Q: What does r²SCAN give for Ba4SnSiSe8 (space group Pm) (remark: without LO-TO splitting)?
A: The maximum zone-center phonon frequency (no LO-TO splitting) is 422 cm^-1.

Q: What does optPBE-vdW give for Nb2Pd (space group I4/mcm, no. 140) (remark: without LO-TO splitting)?
A: The maximum zone-center phonon frequency (no LO-TO splitting) is 292 cm^-1.